Simulation summary

crystal, symmetry, method, remark, formation enthalpy [eV atom⁻¹]
Pd₄AuCuSn₂, No. 47, r2SCAN+SOC, -, -0.33
LaY₄Cd₅, No. 123, PBEsol, -, -0.36
Zn6N, P-31m, TM, doubtful: it includes the strain energy of another functional's geometry, 0.26
Rb₄CdAs₂, No. 166, PET-OMAD-S+D3(BJ) (machine-learned potential), -, -0.36